Simulation summary

[PBEsol+D3(BJ)] SrTeF6(100) slab (C2/m, No. 12), 8.9 Å thick: electron affinity = 2.42 eV
[DFT-HSE06] BaCaZnAs2(110) slab (Cmc2_1, No. 36), 12.5 Å thick: electron affinity = 1.68 eV